- Cs2TlYCl6 (cesium thallium yttrium chloride) (Fm-3m, cubic): r²SCAN+rVV10 calculated density 3.61 g/cm³, energy relative to competing phases 36 meV atom⁻¹, cohesive energy per atom 3.91 eV per atom
- intermetallic Li2PbSn2 (P4/mmm, tetragonal): r2SCAN calculated density 6.65 g/cm³, energy relative to competing phases 32 meV atom⁻¹, cohesive energy per atom 2.73 eV per atom, density of states at the Fermi level 0.37 per eV per atom
- TiWO2(PO4)2 (P4/n, tetragonal): r²SCAN+rVV10 calculated density 4.79 g/cm³, energy relative to competing phases 8 meV atom⁻¹, cohesive energy per atom 6.10 eV per atom
- YScAl2 (Fm-3m): r2SCAN calculated density 3.67 g/cm³, energy relative to competing phases 51 meV atom⁻¹, cohesive energy per atom 4.26 eV per atom, density of states at the Fermi level 0.32 per eV per atom
- tetragonal CsPb2Br5: r²SCAN+rVV10 calculated density 5.87 g/cm³, energy relative to competing phases -17 meV atom⁻¹, cohesive energy per atom 3.14 eV per atom
- intermetallic ZrAl2 (Fd-3m, cubic): r2SCAN calculated density 4.57 g/cm³, cohesive energy per atom 4.90 eV per atom, density of states at the Fermi level 0.211 per eV per atom; vs expt.: ZrAl2 (P63/mmc): density 4.561 g/cm³ (X-ray density)
- RbAgTe (rubidium silver telluride) (Pnma, orthorhombic): r²SCAN+rVV10 calculated density 5.05 g/cm³, cohesive energy per atom 2.86 eV per atom
- RbNbS3 (Cmc21): r2SCAN calculated density 3.39 g/cm³, energy relative to competing phases 9 meV atom⁻¹, cohesive energy per atom 4.49 eV per atom